{"compound": "triclinic tetrathiafulvalene (C6H4S4)", "system": "pressurized to 0.5 GPa", "method": "HSE06+D3(BJ)", "theoretical band gap [eV]": 2.5}
{"compound": "PbGeSeO6", "space_group": "No. 149", "system": "keeping the PbGeTeO6 lattice", "method": "PBEsol", "theoretical band gap [eV]": 1.1}
{"compound": "Sn2Ge2Si3", "space_group": "R3m", "method": "SCAN", "theoretical band gap [eV]": 0.0}
{"compound": "Cd2LaRh", "space_group": "No. 63", "system": "uniaxial strain ε = +2% along [010]", "method": "PBEsol+DMFT", "theoretical band gap [eV]": 0.0}
{"compound": "Ni2Au3CuSn6", "space_group": "No. 163", "method": "TASK", "theoretical band gap [eV]": 0.0}
{"compound": "NaC9H7O7", "space_group": "No. 2", "system": "uniaxial strain ε = -0.5% along [001]", "method": "TASK", "theoretical band gap [eV]": 3.9}
{"compound": "Hg5Se4Te", "space_group": "No. 160", "system": "ε_biax = -3% in the (0001) plane", "method": "r²SCAN", "theoretical band gap [eV]": 0.0}
{"compound": "B4N2PSb", "space_group": "Cm", "system": "-3% biaxial strain in the (100) plane, other dimensions held", "method": "r2SCAN-L", "theoretical band gap [eV]": 0.0}